Crystal	Symmetry	Case	Theory	Total magnetic moment per atom [μB per atom]
La2RuAlO6	P4/mmm	P = 6 GPa	DFT-PBE	0.1
Fe4CoPtNi2	P4mm	-	DFT-PBE	1.8